Simulation summary

PBEsol run on YAg2Al2 [P4/nmm], (110) surface, 4.2 Å film (remark: doubtful) finished: mean density of states in a window of roughly ±0.2 eV centred on EF = 0.892 states/eV per atom
PBEsol run on CeAu4ZnGa [I-4m2] finished: D_calc = 13.90 g/cc, average distance from each atom to its closest neighbor = 2.749 Å, cell length a = 6.924 Å, unit-cell parameter c = 5.299 Å, average nearest-neighbor distance around Zn (CN = 10) = 2.793 Å, average nearest-neighbor distance around Ga (CN = 10) = 2.793 Å
LDA run on Ni5Fe2 [C2/c], (001) surface plane, 12.7 Å slab finished: WF = 4.36 eV
r²SCAN+D3(BJ) run on SnTi3 [Cmcm] finished: mean density of states in a window of roughly ±0.2 eV centred on EF = 0.852 states/eV per atom